crystal & space group & case & method & remark & average electron effective mass [m_e] \\
\hline
PbSrHfTiO6 & Pmm2 & - & LDA+U & doubtful & 0.76 \\
MgZnGe2O6 & C2/c & at the lattice parameters of MgZnSi2O6 & DFT (r2SCAN) & - & 0.35 \\